Calculated properties

We ran HSE06 on an Al atom occupying a Si lattice site (Al_Si) in NiMgSi (space group I4/mmm) (sublattice concentration 1/10) (remark: doubtful: it includes the strain energy of another functional's geometry) and found that its substitution energy is 0.53 eV.

We ran rev-vdW-DF2 on a Ta atom occupying a Mo lattice site (Ta_Mo) (site 2 of 2) in AlMo2C (space group R3m) (sublattice concentration 1/14) (remark: doubtful: it includes the strain energy of another functional's geometry) and found that its substitution energy is -0.63 eV.

We ran TM on a Te atom occupying an As lattice site (Te_As) (site 3 of 7) in GaIn6As7 (space group Cm) (sublattice concentration 1/21) (remark: doubtful: it includes the strain energy of another functional's geometry) and found that its substitution energy is 0.29 eV.

When a Sn atom occupying a Sb lattice site (Sn_Sb) (site 2 of 4) in Bi2Sb4Te9 (space group P3m1) (sublattice concentration 1/12) is calculated with SevenNet-0+D3(BJ) (machine-learned potential), the substitution energy is -0.33 eV.

When Se substituting for S (site 2 of 2) in Ag2ZnSnS3Te (space group P1) (1 in 15) is calculated with optB86b-vdW (remark: doubtful: it includes the strain energy of another functional's geometry), the substitution energy is 0.29 eV.

When a Ni atom occupying an Al lattice site (Ni_Al) in AlAg7 (space group P4/mmm) (sublattice concentration 1/4) is calculated with r2SCAN+rVV10 (remark: doubtful), the substitution energy is 0.89 eV.

We ran r2SCAN+D3(BJ) on a N atom occupying a Se lattice site (N_Se) (site 5 of 5) in ZrSSe (space group P3m1) (sublattice concentration 1/15) and found that its substitution energy is 1.13 eV.

When a Co atom occupying a Si lattice site (Co_Si) in Zr2Si (space group I4/mcm) (sublattice concentration 1/8) is calculated with r2SCAN, the substitution energy is 2.62 eV.

We ran PBEsol on a Be atom occupying a Ga lattice site (Be_Ga) in zinc blende GaSb (space group F-43m) (sublattice concentration 1/16) (remark: doubtful) and found that its substitution energy is 0.44 eV.

When Al substituting for Ge (site 3 of 3) in Co7NiSiGe3 (space group Pm) (1 in 6) is calculated with MACE-MPA-0 (machine-learned potential), the substitution energy is -0.40 eV.

We ran rVV10 on V substituting for Pt in Zr2PtS6 (space group P-3m1) (1 in 4) and found that its substitution energy is -0.54 eV.

When a Pb atom occupying a Zr lattice site (Pb_Zr) in ZrSc2N3 (space group P-3m1) (sublattice concentration 1/4) is calculated with LDA (remark: doubtful: it includes the strain energy of another functional's geometry), the substitution energy is 7.89 eV.